Simulation summary

Compound, Space group, System, Functional, Result
AlLaH6, R-3m, n-type conduction, HSE06 with spin–orbit coupling, Seebeck coefficient α for a doping density of 1e+18/cm³ at 300 K -422 uV/K; Seebeck coefficient α for a doping density of 1e+19/cm³ at 300 K -245 uV/K; Seebeck coefficient α for a doping density of 1e+20/cm³ at 300 K -136 uV/K; Seebeck coefficient α for a doping density of 1e+21/cm³ at 300 K -50 uV/K
PtBaTeO6, P312, -, r²SCAN, max. longitudinal piezo coefficient e 0.27 C/m²; largest longitudinal piezoelectric modulus d 3.7 pC/N; maximum piezoelectric strain constant in shear 8.1 pC/N; magnitude of d_h 0.0 pC/N; maximum longitudinal piezoelectric voltage coefficient g_33* 39.7 mV m/N; max. coupling kt² 0.4 %
Na2CoH2P2O6, P2_12_12_1, -, r2SCAN+U and HSE06, max. longitudinal piezo coefficient e 0.04 C/m²; largest longitudinal piezoelectric modulus d 0.8 pC/N; maximum piezoelectric strain constant in shear 2.1 pC/N; magnitude of d_h 0.0 pC/N; maximum longitudinal piezoelectric voltage coefficient g_33* 12.6 mV m/N; max. coupling kt² 0.0 %
BaSrAuAs, F-43m, at 300 K, r2SCAN+rVV10, cubic-to-harmonic force ratio in percent at classical thermal displacements 23; percentage contribution of four-phonon processes to the scattering of heat-carrying phonons 12; Wigner coherence term as a percentage of total κ_L 12